Computed values

crystal  symmetry  theory  remark  energy of mixing from AlCo2Ni and AlRh2Ni in the P4/mmm structure [meV/atom]
Al2CoRh3Ni2  Fmmm  AM05+SOC  doubtful: it includes the strain energy of another functional's geometry  28.34